DFT results

compound & space group & case & functional & mean nearest-neighbor separation [Å] & film thickness measured between the outermost atomic centers [Å] & closest atom–atom distance [Å] \\
\hline
Sr2As & #139 & (100)-oriented surface, thickness t = 11.9 Å & r²SCAN & 3.185 & 10.75 & 2.961 \\
ZrTiN & #59 & (100)-oriented surface, thickness t = 9.5 Å & r²SCAN & 2.088 & 7.805 & 2.026 \\